Crystal & Space group & Method & Net moment [μB/atom] \\
\hline
trigonal SrPdRuO$_{6}$ & P312, #149 & DFT-r2SCAN & 0.22 \\
monoclinic Li$_{4}$CoMnO$_{6}$ & C2, #5 & r2SCAN+U & 0.00 \\
monoclinic TiO & Pm, #6 & r2SCAN+U & 0.00 \\
orthorhombic Ca$_{5}$Sn$_{2}$ & Ibam, #72 & DFT-r2SCAN & 0.00 \\
cubic V$_{3}$Al & Fm$\bar{3}$m, #225 & DFT-r2SCAN & 0.00 \\
Sr2SnIrO6 & P21/c & DFT-r2SCAN & 0.00 \\
monoclinic KUBS$_{4}$ & P2$_{1}$/m, #11 & DFT-r2SCAN & 0.29 \\
Sc2MnSi2 & P4/mbm & DFT-r2SCAN & 0.00 \\
monoclinic Cr$_{6}$(P$_{3}$O$_{10}$)(P$_{2}$O$_{7}$)$_{2}$ & P2$_{1}$/m, #11 & r2SCAN+U & 0.00 \\
rhombohedral Rb$_{3}$U$_{3}$NpS$_{8}$ & R$\bar{3}$m, #166 & r2SCAN+rVV10 & 0.80 \\
monoclinic Zn$_{2}$MnO$_{3}$ & Cc, #9 & r2SCAN+U & 0.00 \\
Ca2RhO4 & I41/acd & DFT-r2SCAN & 0.14 \\